DFT results

r2SCAN ΔSCF on r2SCAN+rVV10 geometries predicts that a surface Ru atom (bonded to 9 Ru, and to N of the adsorbate; 0.1 Å above the adsorbate-free surface's top heavy atom; one of 4 alike) beside intact adsorbed Mo(NtBu)2(NMe2)2 on bare Ru(0001) surface (coverage 0.63 × 10¹⁴ cm⁻²) (remark: its lab check passed, but had no case like this; partly dissociated, with a bond stretched by over 18%) has a core-level Ru 3d5/2 binding energy (from the Fermi level, calibrated to one measured line) of 279.74 eV, a core-level Ru 3d5/2 binding-energy shift (relative to the substrate's own line) of -0.25 eV, an initial-state part of the Ru 3d5/2 shift (relative to the substrate's own line) of -0.16 eV and a final-state (screening) part of the Ru 3d5/2 shift (relative to the substrate's own line) of -0.09 eV.